{"formula": "H3LaPd2", "sg": "Cc, #9", "xc": "HSE06", "calculated direct band gap [eV]": 1.54, "calculated fundamental gap including spin–orbit effects [eV]": 1.42}